At the GGA-PBE level, the CdZnS2(11-20) surface (space group R3m) (6.0 Å thick) shows a CBM depth below vacuum of 4.0 eV.
At the SCAN level, a sheet of MoS2 shows a CBM depth below vacuum of 4.5 eV.
At the GGA-PBE level, the SrCaTi2O6(100) surface (space group I-42m) (5.5 Å thick) shows a CBM depth below vacuum of 2.4 eV.
At the GGA-PBEsol level, the (100) surface of tetragonal WO3 (space group P4/ncc) (5.3 Å film) shows a CBM depth below vacuum of 5.9 eV. Experiment gives WO3 (P21/c) an electron affinity of 6.4 eV.
At the PBEsol+D3 level, a 2D sheet of Ga2TeSe (space group R3m) (layer count 1) (remark: doubtful) shows a CBM depth below vacuum of 3.6 eV.
At the HSE06@PBE level, the trigonal LiNbO3(11-20) surface (10.4 Å thick) shows a CBM depth below vacuum of 2.8 eV. In experiments on LiNbO3 (R3c), the electron affinity is 1.5 eV.
At the GGA-PBE level, a sheet of In2SeS (space group P-3m1) (3 layers) (remark: doubtful) shows a CBM depth below vacuum of 5.0 eV.
At the optB86b-vdW level, the zinc-blende SiGe(110) surface (H-capped slab of thickness 9.9 Å) shows a CBM depth below vacuum of 3.6 eV.
According to GGA-PBEsol, a (110) film of InAs (about 11 Å thick, with Sb for the outermost As) has a CBM depth below vacuum of 4.1 eV.
According to GGA-PBE, the Pb2Si3C5(100) surface (space group C2) (7.5 Å thick) has a CBM depth below vacuum of 3.4 eV.
At the GGA-PBEsol level, a (110) slab of tiemannite (HgSe) (6.5 Å thick) shows a CBM depth below vacuum of 4.6 eV.
According to r²SCAN, the (11-20) surface of Al2PAs (space group P3m1) (7.8 Å film) has a CBM depth below vacuum of 3.8 eV.
According to PBE+D3(BJ), a 2D sheet of SnPtS3Se (space group Pm) (thickness of 2 layers) (remark: doubtful) has a CBM depth below vacuum of 5.1 eV.
At the GGA-PBE level, the Ga2AlSb3(11-20) surface (space group P3m1) (4.3 Å thick) shows a CBM depth below vacuum of 3.7 eV.
According to GGA-PBE, the PbSnSe2(11-20) surface (space group R-3m) (8.7 Å thick) has a CBM depth below vacuum of 3.7 eV.
According to RPBE, the (110) surface of Cs2SnBr2I4 (space group Imm2) (13.7 Å film) has a CBM depth below vacuum of 5.0 eV.
According to vdW-DF2, a 2D sheet of delta-GaSe (space group P6_3mc) (thickness of 3 layers) has a CBM depth below vacuum of 4.3 eV. In the lab, GaSe (phase not stated) shows an electron affinity of 3.35 eV.
According to PBE+D3(BJ), a 2D sheet of CdI2-type PtO2 (thickness of 5 layers) has a CBM depth below vacuum of 5.6 eV.
At the GGA-PBE level, the B3 AlAs(110) surface (10.1 Å thick) shows a CBM depth below vacuum of 4.5 eV. When AlAs (F-43m) is measured, the electron affinity is 3.5 eV (300 K).
According to GGA-PBE, the CuPt-type InAlP2(11-20) surface (6.1 Å thick) has a CBM depth below vacuum of 4.8 eV.
At the PBE0@PBE level, the GaAlB2N4(010) surface (space group Cm) (7.1 Å thick) shows a CBM depth below vacuum of 2.4 eV.
At the PBE+D4 level, the B2 RbI(110) surface (12.3 Å thick) shows a CBM depth below vacuum of 1.7 eV. Measurements on RbI (Fm-3m) find an electron affinity of 1.2 eV.
At the GGA-PBEsol level, the Sc2In2AlN5(010) surface (space group Imm2) (4.5 Å thick) shows a CBM depth below vacuum of 3.3 eV.
According to HSE06@PBE, a 2D sheet of InGaSSe (space group P6_3mc) (thickness of 2 layers) (remark: doubtful) has a CBM depth below vacuum of 4.4 eV.
According to LDA, a 2D sheet of WMoSe4 (space group C2/m) (layer count 1) has a CBM depth below vacuum of 4.0 eV.
At the LDA level, the Ga3PAsSb(100) surface (space group Imm2) (8.1 Å thick) shows a CBM depth below vacuum of 4.3 eV.
According to HSE06@PBE, the ZnTa2O6(001) surface (space group C2) (5.8 Å thick) has a CBM depth below vacuum of 1.8 eV.
According to PBEsol+D3, the corundum-type In2O3(0001) surface (space group R-3c) (7.2 Å thick) has a CBM depth below vacuum of 5.5 eV. Experiment gives In2O3 (Ia-3) an electron affinity of 4.45 eV.
At the GGA-PBE level, the GaAl2As3(100) surface (space group I-4m2) (6.0 Å thick) shows a CBM depth below vacuum of 5.0 eV.
At the GGA-PBEsol level, a (10-10)-oriented slab of ZnTe (thickness ≈ 7 Å, S substituted for the outermost Te) shows a CBM depth below vacuum of 4.1 eV.
At the PBE+D3 level, the Sr2Cl2BrI(11-20) surface (space group R3m) (7.2 Å thick) shows a CBM depth below vacuum of 2.1 eV.
According to HSE, a 2D sheet of ThTe2I2 (space group C2/m) (layer count 1) has a CBM depth below vacuum of 3.8 eV.